DFT results

With r²SCAN+rVV10, we obtain for C₄H₁₀N₈O₆ (P1̄) a mean electron effective mass of 32.00 m_e. Calculations on VF₃ (vanadium fluoride) (P2₁/c) with r²SCAN+U yield a mean electron effective mass of 13.00 m_e. With r²SCAN+rVV10, we obtain for Pb₅SeS₄ (I4/mmm) a mean electron effective mass of 0.19 m_e. With r²SCAN+rVV10, we obtain for Na₂(NH₃)₈P₃H₃ (P2₁/m) a mean electron effective mass of 0.89 m_e. Calculations on zavaritskite (BiOF) (P4/nmm) with r2SCAN meta-GGA yield a mean electron effective mass of 0.53 m_e. With r²SCAN+U, we obtain for CaYMo₂O₆ (calcium yttrium molybdenum oxide) (Pm) a mean electron effective mass of 5.50 m_e. Calculations on NaPuTeSe (R3m) with r²SCAN+rVV10 yield a mean electron effective mass of 13.00 m_e. With r²SCAN+rVV10, we obtain for Li4Sm3TbTe8 (R-3m) a mean electron effective mass of 0.42 m_e. Calculations on Cs₂ScGaS₄ (cesium scandium gallium sulfide) (Fddd) with r²SCAN+rVV10 yield a mean electron effective mass of 0.61 m_e. With r²SCAN+rVV10, we obtain for NaCdPS₄ (I4̄) a mean electron effective mass of 0.93 m_e. Calculations on K₂GeSe₂S (C2/m) with r²SCAN+rVV10 yield a mean electron effective mass of 0.99 m_e. Calculations on skutterudite Co2Ge3S3 (R-3) with r2SCAN meta-GGA yield a mean electron effective mass of 1.80 m_e. With r²SCAN+rVV10, we obtain for GaNH₂ (P3m1) a mean electron effective mass of 0.31 m_e. Calculations on K3TlU2Se6 (C2/m) with r²SCAN+rVV10 yield a mean electron effective mass of 28.00 m_e. Calculations on Th(SO₄)(TeO₃) (P2₁/c) with r2SCAN meta-GGA yield a mean electron effective mass of 4.80 m_e. With r²SCAN+rVV10, we obtain for vivianite-type Mg₃(PO₄)₂·8H₂O a mean electron effective mass of 0.48 m_e. With r2SCAN meta-GGA, we obtain for KBe₂PH₂ (Cmcm) a mean electron effective mass of 0.62 m_e. With r2SCAN meta-GGA, we obtain for Tl₃BiSc₂S₆ (thallium bismuth scandium sulfide) (C2/m) a mean electron effective mass of 0.33 m_e. Calculations on NaEr(PO₄)F (C2/m) with r2SCAN meta-GGA yield a mean electron effective mass of 0.51 m_e. With r²SCAN+rVV10, we obtain for KPuCl₅ (potassium plutonium chloride) (C2/c) a mean electron effective mass of 22.00 m_e. With r²SCAN+rVV10, we obtain for Ge₄Te₃S (P2/c) a mean electron effective mass of 0.14 m_e. Calculations on AgPt₂S₄ (silver platinum sulfide) (P2/m) with r2SCAN meta-GGA yield a mean electron effective mass of 0.33 m_e. Calculations on BiCuP₂Se₆ (R3̄) with r²SCAN+rVV10 yield a mean electron effective mass of 0.23 m_e. With r²SCAN+rVV10, we obtain for C₃₂H₂₀Co₂N₂O₈ (C2/m) a mean electron effective mass of 4.80 m_e.